Calculated properties

PBEsol ΔSCF on r2SCAN+rVV10 geometries run on (0001)-oriented hexagonal La2O3 with a hydroxylated surface carrying 10.0 OH sites per nm², surface O atom (bonded to H and 2 La, and to Ti of the adsorbate; 0.1 Å above the adsorbate-free surface's top heavy atom) beside the adsorbed product of the step O-H* + Ti(NMe2)4 → O-Ti(NMe2)3* + HNMe2, coverage 0.83 per nm² (remark: its lab check passed, but had no case like this; one of several forms of this termination; the surface is metastable, as it has a lower form; the product may have lower forms; a little less sure, as it converged slowly) finished: core-level O 1s binding energy (from the vacuum level of the adsorbate-free surface, calibrated to one measured line) = 534.54 eV
RPBE-D3//r2SCAN+rVV10 run on BF3 on the (101) surface of α-cristobalite SiO2 carrying 4.9 F atoms per nm², coverage 0.61 per nm², intact (remark: not checked against measurements) finished: adsorption energy (negative if bound) = -0.16 eV
r2SCAN+rVV10//rev-vdW-DF2 run on splitting of surface-bound TaI5 into adsorbed TaI4 and one iodine adatom on the aluminum-terminated (110) face of Al3Ta precovered with 17.2 hydrogen atoms per square nanometer, 1.4 nm² cell (remark: the same calculation in rev-vdW-DF2 missed its lab check on clean surfaces' barriers; the surface itself rearranges; the search may have missed a lower arrangement of the layer; may include a further rebuilding of the surface; it binds differently on the clean surface) finished: energy of the transition state less that on the clean surface, both relative to the gas = 0.41 eV
r2SCAN run on In2O3 in the amorphous phase, In atom (bonded to 6 O at 2.12 to 2.23 Å) (the lower in coupling of 2 such), defect-free, quenched sample 6 (remark: such values missed their lab check, which had only other elements; a learned potential made the glass; the sign means little, as η is near 1) finished: quadrupole coupling C_Q of ¹¹⁵In = -120 MHz, field-gradient asymmetry η = 0.92
DD-PBE0 on HSE06 geometries run on wurtzite aluminum nitride, Tc_Al, charge -2, spin 2, about Cs symmetry, nucleus: Al with 4 N at 1.82 to 1.91 Å, 3.01 Å from the atom with the most spin, mean of 2 alike finished: quadrupole coupling eQVzz/h of ²⁷Al = -5.78 MHz, net spin on the atom (in its Voronoi cell) = 0.026 electrons
HSE06 on r2SCAN geometries run on amorphous Ga-Zn oxide (Ga:Zn = 1:1), metal with a share of the trapped electrons at an O vacancy holding one H (charge -1; with two electrons trapped on metals) (remark: such values missed their lab check; a learned potential made the glass; some sites include a lasting rearrangement of the glass) finished: size of the quadrupole coupling C_Q of ⁷¹Ga (mean over 29 sites where that is Ga) = 26.4 MHz, size of the quadrupole coupling C_Q of ⁷¹Ga (lowest of 29 sites where that is Ga) = 14.0 MHz, size of the quadrupole coupling C_Q of ⁷¹Ga (highest of 29 sites where that is Ga) = 52.5 MHz, scatter (1σ) of the size of the quadrupole coupling C_Q of ⁷¹Ga (over 29 sites where that is Ga) = 8.2 MHz, size of the quadrupole coupling C_Q of ⁷¹Ga (mean over the 6 sites where it's bonded to 2 O and 1 H) = 27.3 MHz, size of the quadrupole coupling C_Q of ⁷¹Ga (mean over the 21 sites where it's bonded to 3 O) = 26.3 MHz
HSE06 on r2SCAN geometries run on amorphous In-Ga-Zn oxide (In:Ga:Zn = 1:4:1), O atom (bonded to 1 In and 2 Ga at 1.85 to 2.13 Å), defect-free, quenched sample 3 (remark: such values missed their lab check; a learned potential made the glass) finished: quadrupole coupling C_Q of ¹⁷O = 5.13 MHz
r2SCAN+rVV10 run on otherwise H-covered Si(110), band of the symmetric C-H stretch of CH3 bonded to Ga (mixed with the symmetric C-H stretch of CH3 bonded to Si; 2 modes per cell) at the reacting site after the step Ga(CH3)3(g) → Ga(CH3)2* + CH3* (at two bonded surface atoms (bare Si and bare Si)), 1.3 nm² cell (remark: not checked against measurements; the product may have lower forms) finished: infrared intensity (per cell, field normal to the surface) = 4.3 km/mol
LDA run on polar Pca2₁ Hf0.5Zr0.5O2 containing Sr on 3.12% of cation sites together with compensating O-site vacancies on 1.56% of O sites, (111) film at 0% biaxial strain, one quasi-random Zr16Hf15SrO63 cell, uniform polarization reversal with oxygen crossing the cation planes, through Pbcm (remark: not checked against measurements) finished: switching barrier = 148.2 meV per formula unit, energy of the reversed state relative to the start, with the dopants left in place = 0.5 meV per formula unit, spontaneous polarization (half the charge switched along c) = 65.1 μC/cm²
CCSD(T) with measured sublimation enthalpies and rev-vdW-DF2's formation energy of the solid run on reaction TiI4(g) + 7/3 SiH3CH3(g) → TiSi(s) + 4/3 SiI3CH3(g) + 3 H2(g) + CH4(g) finished: reaction enthalpy at 298 K = -0.88 eV
r2SCAN run on polar Pca2₁ Hf0.25Zr0.75O2 containing Mg on 3.12% of cation sites together with compensating O-site vacancies on 1.56% of O sites, stress-free, one quasi-random Zr24Hf7MgO63 cell, uniform polarization reversal with oxygen crossing the cation planes, through Pbcm (remark: the same calculation in r2SCAN+rVV10 missed its lab check; real films switch at far lower fields) finished: intrinsic coercive field from the path's steepest slope (forward) = 15.1 MV/cm, intrinsic coercive field from the path's steepest slope (backward) = 15.2 MV/cm
r2SCAN+rVV10 run on hydroxylated m-HfO2(-111) (2.3 terminal OH and 2.3 μ-OH per nm²), band of the skeletal bend at C bonded to C and three F (mixed with the antisymmetric C-F stretch of CF bonded to C and two F; skeletal bend at C bonded to C and two O; the 2nd highest in wavenumber of 4 such; one mode per cell) at the reacting site after the step OH* + CF3COOH → O2CCF3* + H2O, 1.3 nm² cell (remark: not checked against measurements; the product may have lower forms) finished: infrared intensity (per cell, field normal to the surface) = 0.5 km/mol
HSE06 run on β-Ga2O3 [C2/m], Au on Ga's site, on the Ga site with 6 O neighbours at a mean 2.00 Å, net spin 1 μB at charge +1 and 0 μB at charge 0 (remark: the host also self-traps holes; such values missed their lab check) finished: emission width at 0 K (hole capture at charge 0) = 0.50 eV
r2SCAN+rVV10 run on Mo(110)-(2×1)-O (θ = 1/2, 3-fold hollow sites), N atom (in C8H21N2Si; bonded to 2 C and Si; one of 2 alike) of reacted SiH2(NEt2)2 (split into C8H21N2Si (on O) and H (on Mo)), coverage 0.55 per nm² (remark: other products may be lower) finished: shortest bond length N-C = 1.46 Å, longest bond length N-C = 1.47 Å, bond length N-Si = 1.70 Å, height above the adsorbate-free surface's top heavy atom = 2.6 Å
LC-ωPBE-D3(BJ)/SMD//B3LYP-D4 with no outer waters run on reaction [Ba(H2O)9]²⁺ + H3SiO4⁻ ⇌ [Ba(H3SiO4)(H2O)8]⁺ + H2O in aqueous solution, ligand, in any protonation state: silicate (remark: the same calculation in ωB97M-V/SMD missed its lab check; the method's mean absolute error on like measurements is 10.4 log units) finished: log10 of the binding constant at 25 °C = 3.7
r2SCAN on HSE06 geometries run on α-Al2O3 [R-3c], Cl on O's site next to Si on Al's site, charge +1, spin 1/2, about C1 symmetry, nucleus: Si with 3 O at 1.68 to 1.73 Å and 1 Cl at 2.38 Å, part of the defect and with the most spin (remark: this charge is never the stable one; the isotropic part lacks core polarization) finished: isotropic ²⁹Si hyperfine coupling a = -2236 MHz, axial ²⁹Si hyperfine coupling b (A∥ = a + 2b) = -51.5 MHz
r2SCAN on r2SCAN+rVV10 geometries run on clean GaN(10-10) surface, surface Ga atom (bonded to 3 N, and to O of the adsorbate; 0.1 Å below the adsorbate-free surface's top heavy atom) beside intact adsorbed Mo(CO)6, coverage 1.01 per nm² finished: Bader charge of Ga (ground state) = 1.65 e, Bader charge of Ga (with the core hole, counting its charge) = 1.95 e
r2SCAN on r2SCAN+rVV10 geometries run on unsupported 12-cation-layer (011) slab cleaved from ferroelectric o-ZrO2 (Pca21), polar axis c, with 3 H2O taken up on each face and 1 × (H⁺ taken off on the positive face and H⁺ added on the negative face) per 38 Å² cell (remark: not checked against measurements) finished: surface energy (mean of both faces, relative to the crystal and free H2O at 0 K) = -0.17 J/m², energy relative to the bulk monoclinic (P21/c) phase and free H2O at 0 K = 16.8 meV per cation
optB88-vdW//rev-vdW-DF2 run on the reaction CH2CHCHC* → CHCHCHC* + H* on Si/Ti-terminated C54-TiSi2(131) (axes a < b < c) (remark: not checked against measurements) finished: reaction energy (each species adsorbed separately) = 0.04 eV
HSE06 run on tetragonal SrTiO3 [I4/mcm], vacancy of Ti, net spin 1 μB at charge -3 and 0 μB at charge -4 (remark: one charge is never the lowest (negative U); depends on the cell's size; may include a distortion of the host itself) finished: mass-weighted displacement ΔQ between the charge states (-3/-4) = 3.47 amu^½ Å, largest displacement of an atom between the charge states (-3/-4) = 0.31 Å
r2SCAN on HSE06 geometries run on ordered Hf0.5Zr0.5O2 [Pc, no. 7], (Ga_Hf–H_i) defect complex, polar orthorhombic phase, Hf and Zr in alternate (001) planes, charge -1, spin 1/2, about C1 symmetry, nucleus: Ga with 3 O at 1.87 to 1.99 Å and 1 H at 1.90 Å, part of the defect and with the most spin (remark: this charge is never the stable one) finished: quadrupole coupling eQVzz/h of ⁶⁹Ga = 31.3 MHz, net spin on the atom (in its Voronoi cell) = 0.307 electrons
r2SCAN+rVV10//rev-vdW-DF2 run on dissociation of adsorbed CH2CO into adsorbed CH2C and O on Rh(100) (remark: the same calculation in rev-vdW-DF2 missed its lab check) finished: activation barrier from the adsorbed reactant = 1.26 eV, energy of the transition state relative to the gas-phase reactant = -1.37 eV
ωB97M-V/SMD//B3LYP-D4 run on first transition state in the aqueous oxidation of the Si-C bond of Si(OH)F2-CH3 (a cluster model of a low-k organosilicate) by H2O2 with F⁻, 3 further explicit waters, etchant at 1 mol/L, its parts already together, multistep oxidation; at this point: Si-O forms and H transfer finished: Si-C Wiberg bond order (bond to the leaving group) = 0.79, intrinsic atomic orbital charge on the central Si = 1.88 e, intrinsic atomic orbital charge on the leaving C = -0.94 e, Si-O Wiberg bond order (forming bond) = 0.30
ωB97X-D3(BJ) run on gaseous AsMe2(OiPr)⁺, doublet, cation of: isopropoxydimethylarsine finished: highest Hirshfeld spin population on one methyl ligand = 0.11, Hirshfeld spin population on the isopropoxo ligand = 0.20
r2SCAN run on Ta_Ti substitutional defect in amorphous Ti38B25N37, mean over sites (remark: not checked against measurements; a learned potential made the glass; sites were chosen for an easy hop of the host's atom) finished: binding energy to a neighbouring Ti vacancy (positive if they attract) = 0.10 eV, barrier to hop into a neighbouring Ti vacancy = 1.72 eV, activation energy of the vacancy hop relative to Ti's own (barrier difference less binding) = 0.42 eV
r2SCAN run on MoP [P-6m2], Zn migration by the vacancy mechanism, on Mo's site, paired with a vacancy of Mo (remark: a structure wasn't relaxed in its final electronic state) finished: Bader charge of Zn (in the lowest state) = 0.72 e, magnetic moment of Zn (in the lowest state) = 0 μB, relaxation volume (in the lowest state) = 1.2 Å³, shortest Zn-P distance (in the lowest state) = 2.48 Å, shortest Zn-Mo distance (in the lowest state) = 3.07 Å
ωB97M(2) with measured sublimation enthalpies run on deposition of solid W from gaseous W(C6H6)2 and HCHO by W(C6H6)2 + 6 HCHO → W + 6 C2H2 + 6 CO + 6 H2, with all other species gaseous (remark: the same calculation in ωB97M-V missed its lab check) finished: reaction enthalpy at 298 K = 11.17 eV
PBE0-D3(BJ)/SMD//B3LYP-D4 run on aqueous cleavage of the Si-C bond of SiF3-CH2SiH3 (a cluster model of SiC or SiCO) by water (helped by ethylenediamine), 3 further explicit waters, etchant at 1 mol/L, an alternative to the lowest path found, associative path (remark: this method missed its lab check) finished: Gibbs energy barrier at 25 °C (largest rise from the reactants or any minimum reached first) = 133.1 kJ/mol
HSE06 (relaxed in HSE06) run on interstitial O in amorphous In-Zn oxide (In:Zn = 1:3) (remark: a learned potential made the glass; not checked against measurements; it may sooner change its charge at some sites; a lower hop is often missed) finished: standard deviation over sites of the lowest single-hop barrier (charge -2, the spare oxide ion moves on) = 0.30 eV
r2SCAN ΔSCF on r2SCAN+rVV10 geometries run on bare β-Si3N4(0001), surface N atom (bonded to 2 Si, and to C of the adsorbate; 0.2 Å below the adsorbate-free surface's top heavy atom; one of 3 alike) beside intact adsorbed W(CO)6, coverage 0.67 per nm² (remark: its lab check passed, but had no case like this; the surface is metastable, as it has a lower form) finished: core-level N 1s binding energy (from the vacuum level of the adsorbate-free surface, calibrated to one measured line) = 403.45 eV, core-level N 1s binding-energy shift (relative to the substrate's own line) = 0.81 eV, initial-state part of the N 1s shift (relative to the substrate's own line) = 1.04 eV, final-state (screening) part of the N 1s shift (relative to the substrate's own line) = -0.23 eV
r2SCAN+rVV10 run on unpassivated Re(0001) surface, reaction NH3 → NH2* + H* (dissociative adsorption), 1.05 nm² cell (remark: this method missed its lab check on barriers) finished: activation barrier (from the adsorbed state) = 1.17 eV, transition-state energy (relative to the separated reactants) = -0.06 eV, reverse barrier = 1.61 eV
B2GP-PLYP-D3(BJ)//ωB97X-D3(BJ) run on the gas-phase ion-pair formation e⁻ + NbF5(NMe3) → NbF5⁻ + NMe3⁺ + e⁻ (remark: not checked against measurements) finished: thermochemical threshold energy at 0 K = 7.25 eV